{"compound": "ordered In0.5Al0.5P0.75As0.25", "space_group": "R3m", "system": "neutral aluminum vacancy defect (next to 3 As and 1 P), 32-atom cell, from the pure elements", "method": "DFT (r2SCAN)", "remark": "doubtful", "formation energy E_f [eV]": 4.45}
{"compound": "Zr3PtS4Te4", "space_group": "Pm", "system": "neutral Pt-on-Zr antisite (site 1 of 3), 24-atom cell, from the pure elements", "method": "rVV10", "formation energy E_f [eV]": 3.11}
{"compound": "ordered Si0.5Ge0.5", "space_group": "Pm", "system": "neutral germanium vacancy defect (site 1 of 8), 32-atom cell, Si-rich", "method": "DFT-PBE", "remark": "doubtful", "formation energy E_f [eV]": 2.57}
{"compound": "NaSbSeTe", "space_group": "Pmn21", "system": "neutral native selenium interstitial, 32-atom cell, from the pure elements", "method": "PBE+D3(BJ)", "formation energy E_f [eV]": 1.03}
{"compound": "tetragonal TiPbO3", "system": "neutral antisite lead on the titanium sublattice, 30-atom cell, from the pure elements", "method": "DFT-PBE", "remark": "doubtful: it includes the strain energy of another functional's geometry", "formation energy E_f [eV]": 7.99}
{"compound": "Bi2Pd", "space_group": "I4/mmm", "system": "neutral Bi-on-Pd antisite, under -1.2% of biaxial strain in the (001) plane, 27-atom cell, Bi-rich", "method": "rev-vdW-DF2", "remark": "doubtful", "formation energy E_f [eV]": 2.12}
{"compound": "rock-salt InN", "system": "neutral nitrogen vacancy defect, 32-atom cell, N-rich", "method": "r2SCAN+D4", "formation energy E_f [eV]": 2.25}
{"compound": "PdSeS", "space_group": "P21/c", "system": "neutral S vacancy, 24-atom cell, from the pure elements", "method": "DFT (LDA)", "remark": "doubtful: it includes the strain energy of another functional's geometry", "formation energy E_f [eV]": 2.69}